Q: What does r²SCAN give for Cu4InSb (F-43m)?
A: The ΔEf is 0.1 eV per atom.

Q: What does MS0 give for a neutral Mg-on-Hg antisite defect (next to 3 S and 1 Se) in rhombohedral Hg3MgS3Se (#160) (32-atom supercell, referenced to the pure elements) (remark: doubtful: it includes the strain energy of another functional's geometry)?
A: The formation enthalpy is -2.7 eV.